Simulation summary

HISS gives substitutional Te on the O site (Te_O) in m-hafnium oxide (on the O site with 4 Hf neighbours at a mean 2.20 Å, net spin 1 μB at charge +3 and 0 μB at charge +2, in a metastable form at charge +2) (remark: it has rearranged away from the named sites; one charge is never the lowest (negative U); the host also self-traps holes; such values missed their lab check) a vertical transition energy for radiative hole capture, initial charge state +2 of 1.63 eV and a vertical photoionisation energy for hole release from charge state +3 of 4.36 eV.

HSE06 predicts that substitutional P on the N site (P_N) in α-gallium nitride (charge +1, spin 1/2, about C1 symmetry, nucleus: N with 4 Ga at 1.93 to 1.97 Å, 3.2 Å from the atom with the most spin) has a principal component of A(¹⁴N) with the smallest absolute value of 1.78 MHz, a ¹⁴N A-tensor eigenvalue of intermediate magnitude of 1.80 MHz, a largest-magnitude principal component of the nitrogen-14 hyperfine interaction of 16.4 MHz and a core polarisation term of the ¹⁴N isotropic HFCC of -5.00 MHz.

PBEsol predicts that an In2S3 monolayer (α-In2Se3 prototype) (at -4% biaxial strain, relaxed from a polar start, fourfold metal below and sixfold above) (remark: not checked against measurements; another form is lower than the polar one) has an in-plane lattice parameter a of 3.706 Å, a vertical centre-to-centre distance between the highest and lowest atoms of 6.56 Å, a height of the middle anion above the metals' mean of 0.364 Å, an OOP 2D polarization (positive when pointing up) of -13.62 pC/m, a step in the planar-averaged electrostatic potential, upper vacuum minus lower of -1.538 V and a mean in-plane 2D stress (positive if tensile) of -5.14 N/m.

ωB97M-V//ωB97X-D3(BJ) predicts that the gas-phase dissociation BMe2(NHtBu) → BMe(NHtBu) + CH3 (remark: not checked against measurements) has a BDE(0 K) of 4.39 eV.

ωB97X-D3(BJ) predicts that gaseous AlH(NMe3) (name: hydrido(trimethylamine)aluminium) has a zero-point energy correction of 3.515 eV.

RPBE predicts that an O vacancy near the interface of amorphous SiO2 on amorphous InGaZnO4 (model 2) (1.8 Å into the amorphous SiO2 from interface 1, total charge 0, reaction: Si-Si + NH3 → Si-NH2 + H-Si) (remark: one path at one site in one model; may include a change elsewhere in the stack; more than one step, with one saddle converged; not checked against measurements) has an energy of the transition state with respect to the neutral site plus free NH3 of 1.16 eV.

transition-state theory on r2SCAN+rVV10 gives tetrakis(ethylmethylamido)hafnium adsorbed on non-crystalline Si3N4 with 4.3 surface NH2 and 4.3 surface NH per square nanometer (2.33 nm² cell, gas at 10 Pa) (remark: not checked against measurements; one patch of a glass that a learned potential made; the slab has a lower form) a log10(equilibrium coverage) of the molecularly adsorbed species at 250 °C, as a fraction of sites and with reactions neglected of -6.3.

transition-state theory on r2SCAN+rVV10 predicts that the reaction Mo(PhEt)2 → Mo(PhEt)* + PhEt* (Mo(PhEt)2 = bis(ethylbenzene)molybdenum) at a full inhibitor layer of butanal (bound by butanal → C4H7O* + ½ H2; 5.6 per nm²) on clean (100) surface of TiN (1.78 nm² cell, gas at 10 Pa) (remark: not checked against measurements; a structure isn't fully relaxed; a surface atom is drawn up, over an unknown barrier; from a constrained structure, not a true saddle; its electronic state is in doubt; the final products' energy is unknown; the inhibitors move aside, over an unknown barrier; with estimated vibrations) has a log10(r_net / s⁻¹) per site at 150 °C, competing reactions neglected of -88.5, a log10(r_net / s⁻¹) per site at 250 °C, competing reactions neglected of -71.9 and a log10(r_net / s⁻¹) per site at 350 °C, competing reactions neglected of -60.7.

scalar-relativistic r2SCAN gives an isolated pair of neutral Ne and Mn atoms (lowest electronic state found, the interaction energy over the bare nuclei's repulsion) (remark: not checked against measurements) a screening function Φ(R = 0.4 Å) of 0.114, a screening function Φ(R = 0.45 Å) of 0.0895, a screening function Φ(R = 0.5 Å) of 0.0710, a screening function Φ(R = 0.6 Å) of 0.0466, a screening function Φ(R = 0.7 Å) of 0.0325 and a screening function Φ(R = 0.8 Å) of 0.0240.

r2SCAN ΔSCF on r2SCAN+rVV10 geometries gives a C atom (bonded to 2 C and S) of intact adsorbed PhSH on Ru(0001) slab with an ordered (2×2) overlayer of O adatoms in threefold hcp positions (¼ monolayer) (coverage 0.99 per nm²) (remark: not checked against measurements; at best metastable, as a reacted form is lower) a core-level C 1s binding-energy shift (relative to C bonded to 2 C and S in gaseous PhSH, after adding the adsorbate-free surface's work function) of -1.19 eV, an initial-state part of the C 1s shift (relative to C bonded to 2 C and S in gaseous PhSH, after adding the adsorbate-free surface's work function) of 0.93 eV and a final-state (screening) part of the C 1s shift (relative to C bonded to 2 C and S in gaseous PhSH, after adding the adsorbate-free surface's work function) of -2.12 eV.

ωB97X-D3(BJ) predicts that gaseous AlMe(CF3) (name: methyl(trifluoromethyl)aluminium) has a Hirshfeld charge on Al of 0.43 e, a q_Hirshfeld(CH₃) of -0.15 e, a Hirshfeld charge of the trifluoromethyl group of -0.28 e, an integrated spin density on the Al atom (Hirshfeld partitioning) of 0.78, a Hirshfeld spin population of the methyl group of 0.12 and a Hirshfeld spin population on the CF3 ligand of 0.10.

r2SCAN-D4//ωB97X-D3(BJ) predicts that the dissociative attachment of a free electron to WO2I (gas phase, products WOI⁻ and O) (remark: not checked against measurements; a ground state's spin is unsure) has a thermodynamic energy threshold E_thr at 0 K of 5.76 eV.

r2SCAN+rVV10 gives Cd_Ga in free-standing monolayer GaS (remark: a lower bound, as the guest's own compounds aren't counted; not checked against measurements) a formation energy of the neutral defect (Ga-rich, Cd from hcp Cd) of 1.48 eV and a formation energy of the neutral defect (S-rich, Cd from hcp Cd) of 0.01 eV.

HISS gives interstitial O in amorphous In-Zn oxide (In:Zn = 1:1) (at a site where it rests at charge 0 as a peroxide ion, with O bonded to Zn at 1.97 Å, In at 2.33 Å, In at 2.40 Å, and O bonded to In at 2.17 Å, Zn at 2.35 Å, In at 2.38 Å, Fermi level at the conduction band minimum, against ½O2) (remark: a learned potential made the glass; not checked against measurements, and a related check on crystals missed; one site in one model) a formation energy of the defect in the 0 charge state of 0.69 eV and a formation energy of the defect in the -2 charge state of -0.97 eV.

RPBE//r2SCAN+rVV10 predicts that the reaction F(g) → F(surface) on Mo(110) with 21.5 × 10¹⁴ F atoms/cm² adsorbed onto its 0.5 ML (2×1) phase of threefold-hollow O (1.12 nm² cell) (remark: r2SCAN+rVV10 missed its lab check; a rebuilt layer, which a real surface needn't reach) has a ΔE_r averaged over coverage from 0 to this value of -3.99 eV.

r2SCAN on HSE06 geometries gives interstitial N (N_i) in 3C-silicon carbide (3C polytype, charge +2, spin 1/2, about C2v symmetry, nucleus: C with 4 Si at 1.83 to 1.90 Å, 2.72 Å from the atom with the most spin, mean of 4 alike) a local spin population from Voronoi analysis of 0.019 electrons.

rev-vdW-DF2 predicts that oxygen adatom on free-standing monolayer hexagonal BN (remark: not checked against measurements) has an E_f(q = 0), O2 gas reference of 1.13 eV.

transition-state theory on HSE06-D3(BJ)//r2SCAN+rVV10 gives the reaction O-H* + HfCp2Me2 → O-Hf(C5H5)2Me* + CH4 (HfCp2Me2 = bis(cyclopentadienyl)dimethylhafnium) on hydroxylated monoclinic ZrO2(-111), with 4.5 bridging OH per nm² (1.33 nm² cell, gas at 10 Pa) (remark: r2SCAN+rVV10 missed its lab check on sticking probabilities) a log10 of the back-reaction rate constant in s⁻¹ at 250 °C of -7.7 and a log10 of the reaction probability at 250 °C of 0.0.

r2SCAN+rVV10 gives initially bare Si0.5Ge0.5(100), with buckled dimers (p(2×2)), after adsorbing 3.3 HCl per nm² (1.23 nm² cell) (remark: from a provisional projection; one random arrangement of the alloy) a ⟨ICOHP⟩ before modification (intact back bonds to Ge and Si, surface Si receiving 1 added Cl) of -5.56 eV and a bond-averaged ICOHP after surface treatment for the surviving backbonds to Ge and Si of a surface Si atom with 1 newly attached Cl of -5.29 eV.

r²SCAN gives an O atom (bonded to 1 In and 2 Ga; 3.89 Å from the defect) at an O vacancy holding one H (charge -1; as H on metal; the missing O was bonded to 2 In and 1 Ga; nearest metals In at 2.0 Å, In at 2.0 Å, In at 3.4 Å, In at 3.4 Å and In at 3.5 Å) in amorphous In-Ga oxide (In:Ga = 3:1) (remark: not checked against measurements; a learned potential made the glass; metals trap two of the electrons, and in HSE06 such forms are almost never as stable as charge +1; without the cell's charged background, about 0.2 eV higher per unit of positive charge; with the core hole its sign may differ) an initial-state contribution to the O 1s binding energy shift from the average over O atoms in the defect-free film of -0.53 eV and an initial-state chemical shift of the O 1s XPS binding energy from the same atom's defect-free value of -0.25 eV.

r2SCAN on r2SCAN+rVV10 geometries gives a Cl atom (bonded to Mo) of intact adsorbed MoCl5 on bare RuAl(110) (coverage 1.00 per nm²) (remark: at best metastable, as a reacted form is lower; a charge-transfer final state, so the main line may lie higher) a final-state partial charge on Cl from Bader analysis, including the charge of the core hole of 0.03 e and an adsorbate's uptake of Bader electrons in response to core ionisation (overstates the charge transfer) of 0.93.

optB88-vdW//rev-vdW-DF2 gives Hf/N-terminated HfN(100) with adsorbed Hf(NH3)Cl2 (remark: the same calculation in rev-vdW-DF2 missed its lab check; the program warned about an electronic state) a formation energy relative to Hf(s), HCl(g), NH3(g) and H2(g) of -5.60 eV.

HSE06 on r2SCAN geometries predicts that an O atom (bonded to 3 Ga; 3.09 Å from the defect) at an O vacancy holding one H (charge +1; as H on metal; the missing O was bonded to 1 In, 2 Ga and 1 Zn; nearest metals Ga at 1.8 Å, In at 2.0 Å, Ga at 2.5 Å, Zn at 2.6 Å and Ga at 3.7 Å) in amorphous phase of In-Ga-Zn-O with 1:2:1 cation stoichiometry (remark: such values missed their lab check; a learned potential made the glass) has a ¹⁷O quadrupolar coupling constant C_Q of 5.67 MHz.

RPBE gives PdAl2 in Fm-3m an a of 5.984 Å.